| formula | space group | theory | remark | mean electron effective mass [m_e] |
|---|---|---|---|---|
| BeZn3S4 | P-4m2 | DFT-PBEsol | - | 0.22 |
| ZnIn3PTe4 | P1 | DFT-PBEsol | - | 0.07 |
| LuSc3O6 | R3 | DFT (LDA) | - | 1.86 |
| Ga4GeO4 | I-4 | DFT (r2SCAN) | - | 0.16 |
| LiBiOSe | P4/nmm | TASK | - | 0.28 |
| BeCdSn2P4 | I-4 | PBEsol+D3 | doubtful | 0.10 |
| KAlGe | P-6m2 | DFT (LDA) | doubtful: the gap is so narrow that the bands may be inverted | 0.29 |
| Zn4S2SeTe | Amm2 | DFT (r2SCAN) | - | 0.16 |